| compound | system | functional | remark | ionisation energy [eV] |
|---|---|---|---|---|
| P | Sb substituting for P in a sheet, 1 in 32 | r2SCAN+rVV10 | doubtful | 6.37 |